Simulation summary

compound, symmetry, system, theory, remark, "on-site magnetic moment of Ta in the +1 charge state, integrated over the PAW sphere [Bohr magnetons]", "on-site magnetic moment of Ta in the 0 charge state, integrated over the PAW sphere [Bohr magnetons]", "on-site magnetic moment of Ta in the -1 charge state, integrated over the PAW sphere [Bohr magnetons]"
ordered Mg0.75Cd0.25Te, No. 215, "Ta replacing Mg (Ta(Mg)), ordered phase of the alloy", r2SCAN+rVV10, the spin is unsure, 1.33, 1.74, 1.32